compound & symmetry & case & method & remark & result \\
\hline
BiTa3O9 & P21/m & O vacancy, site 2e at 0.09 0.25 0.98 & r²SCAN with HSE06 band edges & further charges may be stable; By its imaginary polar vibration the perfect crystal would distort at 0 K, and these numbers are for the undistorted form & unpaired-spin count for q = +2 0.00; unpaired-spin count for q = +1 1 \\
Ca₅Ga₆O₁₄ (calcium gallium oxide) & #36 & Ga monovacancy (VGa), 8b site (0.24, 0.1, 0.27) & r²SCAN with HSE06 band edges & - & unpaired-spin count for q = -3 0.00 \\
Bi₄In₂S₉ (bismuth indium sulfide) & #165 & Sn substituting for Bi (SnBi), Wyckoff position 4d (1/3, 2/3, 0.02) & r²SCAN+rVV10 with HSE06 band edges & - & unpaired-spin count for q = +1 0.00; unpaired-spin count for q = 0 1; unpaired-spin count for q = -1 0.00 \\
CaSc₂S₄ (calcium scandium sulfide) & #62 & antisite Sc on the Ca sublattice (ScCa) & r²SCAN with HSE06 band edges & - & unpaired-spin count for q = +1 0.00; unpaired-spin count for q = 0 1 \\
Sr₂Al₂O₅ (strontium aluminum oxide) & #46 & native O interstitial (Oᵢ) & r²SCAN with HSE06 band edges & further charges may be stable & unpaired-spin count for q = -1 1; unpaired-spin count for q = -2 0.00 \\
cubic Y₂O₃ & - & C interstitial (Cᵢ) & r²SCAN with HSE06 band edges & - & unpaired-spin count for q = -2 0.00 \\
La₄N₂Se₃ & #15 & N monovacancy (VN) & r²SCAN+rVV10 with HSE06 band edges & further charges may be stable & unpaired-spin count for q = +3 0.00; unpaired-spin count for q = +2 1; unpaired-spin count for q = +1 0.00 \\
InVO₄-V & - & H interstitial (Hᵢ) & r²SCAN with HSE06 band edges & - & unpaired-spin count for q = +1 0.00; unpaired-spin count for q = 0 1 \\
2H-AgAlO₂ & - & native Al interstitial (Alᵢ) & r²SCAN with HSE06 band edges & further charges may be stable & unpaired-spin count for q = +3 0.00; unpaired-spin count for q = +2 1; unpaired-spin count for q = +1 0.00 \\
CdZnSe₂ (cadmium zinc selenide) & #122 & native Se interstitial (Seᵢ) & r²SCAN+rVV10 with HSE06 band edges & - & unpaired-spin count for q = +2 0.00; unpaired-spin count for q = +1 1; unpaired-spin count for q = 0 0.00 \\
Ba2VN3 & Cmce & Ni on V's site & r²SCAN with HSE06 band edges & - & unpaired-spin count for q = +2 1; unpaired-spin count for q = +1 0.00; unpaired-spin count for q = 0 1; unpaired-spin count for q = -2 3; unpaired-spin count for q = -3 2 \\
Ba4Hf3O10 & I4/mmm & N on O's site, site 4c at 0 0.5 0 & r²SCAN with HSE06 band edges & - & unpaired-spin count for q = +1 2; unpaired-spin count for q = 0 1; unpaired-spin count for q = -1 0.00 \\
alpha-Al2O3 & R-3c & As on Al's site & r²SCAN with HSE06 band edges & - & unpaired-spin count for q = +2 0.00; unpaired-spin count for q = 0 0.00; unpaired-spin count for q = -1 1; unpaired-spin count for q = -2 0.00; unpaired-spin count for q = -4 0.00 \\
CaAl₄S₇ (calcium aluminum sulfide) & #31 & antisite S on the Al sublattice (SAl), 4b site (0.12, 0.65, 0.22) & r²SCAN with HSE06 band edges & further charges may be stable & unpaired-spin count for q = +1 0.00; unpaired-spin count for q = 0 1; unpaired-spin count for q = -1 0.00; unpaired-spin count for q = -3 0.00 \\
SrZrF6 & Cmme & Al on Zr's site & r²SCAN with HSE06 band edges & further charges may be stable & unpaired-spin count for q = 0 1; unpaired-spin count for q = -1 0.00 \\
Au₂O₃ (gold oxide) & #43 & Cu interstitial (Cuᵢ) & r²SCAN with HSE06 band edges & - & unpaired-spin count for q = +2 1; unpaired-spin count for q = +1 0.00; unpaired-spin count for q = 0 1 \\